When the complex formed by substitutional strontium on the hafnium site and an oxygen-site vacancy (SrHf–VO) in monoclinic hafnium dioxide (on the O site with 3 Hf neighbours at a mean 2.08 Å, net spin 0 μB at charge +2 and 1 μB at charge +1, in a metastable form at charge +1) is calculated with r2SCAN meta-GGA (remark: one charge is never the lowest (negative U); the host also self-traps holes; such barriers missed their lab check, and real ones can be far lower), the Eb,p (classical, CC diagram, q = +1 before capture) is 0.86 eV and the ΔEb for h⁺ capture (Marcus), initial charge state +1 is 0.79 eV.